First-principles data

DFT-HSE06 gives Zr₃Ni₄Si₄ (Immm) an electronic density of states near the Fermi level (within about 0.4 eV) of 0.266 states/eV per atom.
DFT-HSE06 predicts that Sc2Ta3C4 (C2/m) has an electronic density of states near the Fermi level (within about 0.4 eV) of 0.242 states/eV per atom.
DFT-HSE06 predicts that a neutral Ta antisite on the Ti site (Ta_Ti) (site 1 of 2) in Ti₅TaSb₂ (P-4m2) (supercell size: 32 atoms) has an electronic density of states near the Fermi level (within about 0.4 eV) of 1.066 states/eV per atom.
DFT (LDA) gives a Pb-on-Ti substitution (Pb_Ti) (site 1 of 4) in HfZr₂Ti₄N₇ (R3m) (25% Pb substitution) an electronic density of states near the Fermi level (within about 0.4 eV) of 0.286 states/eV per atom.
DFT-r2SCAN gives ZrTiVN₃ (P3m1) an electronic density of states near the Fermi level (within about 0.4 eV) of 0.541 states/eV per atom.
DFT-HSE06 predicts that O substituting for P in ZrFe4P2 (P42/mnm) (1 in 8) (remark: doubtful: it relaxed to a cell whose proportions differ from the given one's by over 8%) has an electronic density of states near the Fermi level (within about 0.4 eV) of 0.293 states/eV per atom, a spin polarisation in the vicinity of the Fermi level of -29.05 %, a total magnetic moment per cell of 44.73 μ_B and a maximum local spin moment of 3.110 μ_B.
optB88-vdW predicts that ordered Bi₂Se₀.₅S₀.₅ (P-3m1) has an electronic density of states near the Fermi level (within about 0.4 eV) of 0.497 states/eV per atom.
optB88-vdW gives a Ga-on-Si substitution (Ga_Si) in CaRuPtSi₂ (I-4m2) (1 out of 10) an electronic density of states near the Fermi level (within about 0.4 eV) of 0.358 states/eV per atom.
DFT-r2SCAN predicts that a neutral Co vacancy (V_Co) (next to 9 Co and 5 Fe) in FeCo₃ (P4/nmm) (supercell size: 32 atoms) has an electronic density of states near the Fermi level (within about 0.4 eV) of 0.716 states/eV per atom, a spin polarisation in the vicinity of the Fermi level of -64.33 %, a total magnetic moment per cell of 66.64 μ_B and a maximum local spin moment of 3.064 μ_B.
vdW-DF-cx gives ZrNiCuZn (F-43m) an electronic density of states near the Fermi level (within about 0.4 eV) of 0.697 states/eV per atom.
rev-vdW-DF2 gives a C-on-N substitution (C_N) (site 1 of 7) in Hf₃Ti₄N₇ (I4mm) (7.14% C substitution) an electronic density of states near the Fermi level (within about 0.4 eV) of 0.381 states/eV per atom.
DFT-r2SCAN gives a neutral Ca vacancy (V_Ca) (site 3 of 5) in SrCa₁₁ (P4/mmm) (supercell size: 24 atoms) an electronic density of states near the Fermi level (within about 0.4 eV) of 1.128 states/eV per atom.